Simulation summary

crystal  space group  theory  lowest optical phonon frequency at Γ (imaginary shown as negative) [cm⁻¹]  mean clamped-ion dielectric constant  κL perpendicular to c at 300 K [W/mK]  orientationally averaged refractive index in the long-wavelength limit  double refraction (ne − no)
rhombohedral CsInO₂  R3m, #160  DFT-PBEsol  58.49  4.659  7.380  2.159  -0.053